Simulation summary

crystal & case & theory & remark & relative electronic energy of the product complex (separated reactants set to zero) [kJ/mol] \\
\hline
Si-N bond breaking by H2O (aqueous, Si3N4 cluster model Si(OH)$_3$-N(SiH$_3$)$_2$) & 3 further explicit waters, in pure water, associative path & ωB97M-V/SMD//B3LYP-D4 & this method missed its lab check & -65.7 \\
the aqueous cleavage of the Al-O bond of [Al(OH)3-OSi(OH)3]⁻ (a cluster model of a silicate of Al) by HF with H3O⁺ & 3 further explicit waters, etchant at 1 mol/L, its parts already together, a path on which the metal first binds the new group & ωB97M-V/SMD//B3LYP-D4 & this method missed its lab check; includes the metal's uptake of water; the metal may hold too few waters; forms with a further bridge, which can be much lower, were left out & -139.5 \\
OH⁻-mediated Si–O bond scission in aqueous Si(OH)$_3$-OZr(OH)$_3$ (a molecular model of zirconium silicate) & 3 further explicit waters, etchant at 1 mol/L, associative path & ωB97M-V/SMD//B3LYP-D4 & this method missed its lab check; includes the metal's uptake of water; the metal may hold too few waters; forms with a further bridge, which can be much lower, were left out & -137.0 \\
aqueous cleavage of the Si-N bond of Si(OPO(OH)2)(OH)2-NHSiH3 (a cluster model of nitride in phosphoric acid) by F⁻ & 3 further explicit waters, etchant at 1 mol/L, associative path & ωB97M-V/SMD//B3LYP-D4 & this method missed its lab check & -147.8 \\